HSE06 run on Y2IrGa3(10-10) surface (P63/mmc, #194), d_slab = 4.7 Å finished: computed VBM–CBM gap = 0.0 eV
BEEF-vdW run on TiRu4Ge3 (I4/mmm, #139) finished: computed VBM–CBM gap = 0.0 eV
LDA run on Mg4ZnSSe4 (P1, #1) finished: computed VBM–CBM gap = 2.4 eV
HISS run on YO2 (C2/m), (010) surface, 5.6 Å film finished: computed VBM–CBM gap = 4.2 eV
HSE06 run on Pt2Ni3(101) surface (I4/mmm, #139), d_slab = 7.9 Å finished: computed VBM–CBM gap = 0.0 eV
PBEsol+DMFT run on TaV2N (C2/m), (001) surface, 8.4 Å film finished: computed VBM–CBM gap = 0.0 eV
PBEsol run on Ag4Ge2S4TeSe (Cm, #8) finished: computed VBM–CBM gap = 0.3 eV
PBEsol run on CaY2Ru(110) surface (P4/mmm, #123), d_slab = 9.6 Å finished: computed VBM–CBM gap = 0.0 eV
HSE06 run on RuIrCuAl (P4mm, #99) finished: computed VBM–CBM gap = 0.0 eV
r2SCAN run on SrSn2As2(11-20) surface (R-3m, #166), d_slab = 4.2 Å finished: computed VBM–CBM gap = 0.2 eV
HSE06 run on Au5Ag4Zn4(110) surface (I4/m, #87), d_slab = 14.2 Å finished: computed VBM–CBM gap = 0.0 eV
HSE12s run on PbSe (P63/mmc, #194) finished: computed VBM–CBM gap = 0.4 eV; vs experimental value: PbSe (cubic, Fm-3m): band gap = 0.28 eV
HSE06 run on MgLa2ZrO6(010) surface (P21/c, #14), d_slab = 11.5 Å finished: computed VBM–CBM gap = 4.7 eV
GW (G0W0@r²SCAN) run on NbGaF6 (P-1, #2) finished: computed VBM–CBM gap = 6.4 eV
HSE06 run on Gd2Ni8SiGe (Immm, #71) finished: computed VBM–CBM gap = 0.0 eV
r2SCAN run on SrAgCu(100) surface (I-4m2, #119), d_slab = 6.4 Å finished: computed VBM–CBM gap = 0.0 eV
HSEsol run on Al2CO(110) surface (I-42d, #122), d_slab = 4.7 Å finished: computed VBM–CBM gap = 1.3 eV
HISS run on Ta3TiC4(11-20) surface (R-3m, #166), d_slab = 6.2 Å finished: computed VBM–CBM gap = 0.0 eV
HSE12 run on SrCu2In5(010) surface (C2/m, #12), d_slab = 7.8 Å finished: computed VBM–CBM gap = 0.0 eV
SCAN+rVV10 run on NaIBr2(11-20) surface (P63/mmc, #194), d_slab = 11.5 Å finished: computed VBM–CBM gap = 1.7 eV
TASK run on NaLiSeO4 (I-4), (100) surface, 13.2 Å film finished: computed VBM–CBM gap = 6.0 eV
PBEsol run on CaMg5Cu2(010) surface (Immm, #71), d_slab = 12.3 Å finished: computed VBM–CBM gap = 0.0 eV
HSE06 run on Li4SrBi2 (R-3m, #166) finished: computed VBM–CBM gap = 1.0 eV
r2SCAN run on ThCd2(10-11) surface (P6/mmm, #191), d_slab = 15.9 Å finished: computed VBM–CBM gap = 0.0 eV
HSE06 run on CaY4Rh5 (P4/mmm, #123) finished: computed VBM–CBM gap = 0.0 eV
r²SCAN0 run on Sr5Sb4O15 (P-3m1, #164) finished: computed VBM–CBM gap = 2.2 eV
B3PW91 run on HfO2 (P4/nbm, #125) finished: computed VBM–CBM gap = 6.1 eV; vs experimental value: HfO2 (phase not stated): band gap = 5.65 eV (indirect)
HSE06 run on NiAl4 (I4/mmm), (110) surface, 7.8 Å film finished: computed VBM–CBM gap = 0.0 eV
HSE06 run on Mn2Zr2CGe2 (I4/mmm) finished: computed VBM–CBM gap = 0.0 eV
GW (G0W0@r²SCAN) run on RbLaSe2 (R-3m), (11-20) surface, 4.4 Å film finished: computed VBM–CBM gap = 5.2 eV
HSE06 run on PtAu3In2 (C2/m), (100) surface, 19.0 Å film finished: computed VBM–CBM gap = 0.0 eV
HSE06 run on TiAg2Al, slab cut parallel to the (110) plane, ~8 Å thick finished: computed VBM–CBM gap = 0.0 eV